| crystal | system | functional | result |
|---|---|---|---|
| reactant complex of the gas-phase ligand exchange IrCp(CO)2 + AlH3 → IrH(CO)2 + AlH2Cp | singlet | ωB97X-D3(BJ) | Al-C distance (bond that the reaction forms) 3.15 Å; Al-C Mayer bond order (bond that the reaction forms) 0.08 |
| the reactant complex of the gas-phase ligand exchange CoCp2 + AlCl3 → CoCpCl + AlCpCl2 | doublet | ωB97X-D3(BJ) | Al-C distance (bond that the reaction forms) 2.15 Å; Al-C Mayer bond order (bond that the reaction forms) 0.59 |
| intermediate of the gas-phase ligand exchange Al(CH3CH(CH3)O)(CH3)2 + BH3 → AlH(CH3CH(CH3)O)(CH3) + BH2CH3 | singlet, with both the old and the new bonds | ωB97X-D3(BJ) | Al-C distance (bond that the reaction breaks) 2.16 Å; Al-C Mayer bond order (bond that the reaction breaks) 0.42; B-H distance (bond that the reaction breaks) 1.29 Å; B-H Mayer bond order (bond that the reaction breaks) 0.53; Al-H distance (bond that the reaction forms) 1.73 Å; Al-H Mayer bond order (bond that the reaction forms) 0.43 |
| the reactant complex of the gas-phase ligand exchange AlH(CH3)2 + AlCl3 → AlH(CH3)Cl + Al(CH3)Cl2 | singlet | ωB97X-D3(BJ) | Al-C distance (bond that the reaction breaks) 1.94 Å; Al-C Mayer bond order (bond that the reaction breaks) 1.14; Al-Cl distance (bond that the reaction breaks) 2.23 Å; Al-Cl Mayer bond order (bond that the reaction breaks) 0.74; Al-Cl distance (bond that the reaction forms) 2.33 Å; Al-Cl Mayer bond order (bond that the reaction forms) 0.56 |
| initial complex of Nb(CH3)3Cl2 with AlH3 on the gas-phase ligand-exchange pathway to NbH(CH3)2Cl2 + AlH2(CH3) | singlet | ωB97X-D3(BJ) | Al-C distance (bond that the reaction forms) 3.36 Å; Al-C Mayer bond order (bond that the reaction forms) 0.00 |
| the reactant complex of the gas-phase ligand exchange Co(CH2CHCH2)(CO)3 + AlCl3 → CoCl(CO)3 + Al(CH2CHCH2)Cl2 | singlet | ωB97X-D3(BJ) | Al-C distance (bond that the reaction forms) 2.93 Å; Al-C Mayer bond order (bond that the reaction forms) 0.07 |
| gaseous AlMe2(AsH3) | name: (arsine)dimethylaluminium | ωB97X-D3(BJ) | Al-C distance (center to ligand) 1.977 Å; Al-As distance 2.607 Å; smallest As-Al-C angle 100 degrees; largest As-Al-C angle 101 degrees; C-Al-C angle 119 degrees |
| post-reactive complex for Al(CH3)3 + SiH(OSiH3)3 → AlH(CH3)2 + Si(CH3)(OSiH3)3 (gas phase) | singlet; second reactant: a molecular model of a hydride; surface modeled: silica | ωB97X-D3(BJ) | Al-C distance (bond that the reaction breaks) 3.75 Å; Al-C Mayer bond order (bond that the reaction breaks) 0.00; Si-H distance (bond that the reaction breaks) 2.83 Å; Si-H Mayer bond order (bond that the reaction breaks) 0.07; Al-H distance (bond that the reaction forms) 1.61 Å; Al-H Mayer bond order (bond that the reaction forms) 0.82 |